First-principles data

formula  symmetry  system  theory  result  experiment
VO2(B)  C2/m  -  r²SCAN  saturation magnetisation μ_0M_s 0.34 T; abs(P(EF)) 100 %; E(lowest non-FM order) − E(FM) 10 meV per magnetic atom  -
WO2I2  C2/c  (100) surface  r²SCAN+D4  work function φ 5.41 eV  -
ErH6B  Pban  -  r²SCAN+rVV10  density 4.57 g/cm3; energy above the lowest-energy combination of other phases 38 meV/atom  -
Sn4Ba3Ge2  C2/m  -  r²SCAN  volume per atom 33.3 Å³ per atom  -
ZnGe2(NH3)2(CH3)2SeS3  P1  -  G0W0 from r²SCAN  smallest direct energy gap from single-shot GW with r²SCAN orbitals and eigenvalues 4.97 eV; Eg,dir − Eg (G0W0 on r2SCAN) 0.05 eV  -
diiron nickel tetraoxide (NiFe2O4)  P4_122  -  r²SCAN+U  density 5.34 g/cm3; energy above the lowest-energy combination of other phases -32 meV/atom  NiFe2O4 (Fd-3m): density 5.38 g/cm³ (theoretical (fully dense) density)
Mn3ZrSb8  R-3  -  r²SCAN  volume per atom 25.8 Å³ per atom  -
W7Ge  P4/mmm  -  r²SCAN  formation energy from the elements 0.16 eV atom⁻¹  -
SnIn2O4  P2_1/c  -  r²SCAN+rVV10  volume per atom 14.7 Å³ per atom  -
Sb2Po2Se  R-3m  -  r²SCAN+rVV10  formation energy from the elements -0.14 eV atom⁻¹  -
Mn2Rh2Al  I4/mmm  -  r²SCAN  density 8.27 g/cm3; cohesive energy Ec 4.88 eV atom⁻¹; D(EF) 0.265 per eV per atom  -
Co5SiB2(112) slab  I4/mcm  -  r²SCAN  surface formation energy 2.36 J m⁻²  -
AlGaNi2S5  C2/m  -  r²SCAN+rVV10  formation energy from the elements -0.79 eV atom⁻¹  -
InMn2SmSi2O10  C2  -  HSE06  volume per atom 11.4 Å³ per atom  -
FeCoNiCuSr2N4  Immm  -  the learned potential PET-OMATPES, at its own relaxed structure and not DFT's  V0 (MLIP-relaxed structure) 13.81 Å³ per atom; formation energy from a machine learning potential at its own optimized geometries -0.219 eV atom⁻¹; ML-potential decomposition energy (negative if stable, all structures relaxed with the same potential) 198 meV/atom  -
manganese monoarsenide (MnAs)  P6_3/mmc  -  r²SCAN  largest site-resolved magnetic moment 3.96 μ_B; saturation magnetisation μ_0M_s 1.29 T; abs(P(EF)) 49 %; E(lowest non-FM order) − E(FM) 43 meV per magnetic atom  MnAs (NiAs type, P63/mmc): ordered moment 3.5 μB (powder, for Mn, 130 K, magnetic form factor extrapolated to zero scattering vector, neutron diffraction); MnAs (pyrrhotite type, P63/mmc): saturation magnetisation 0.84 T (298 K)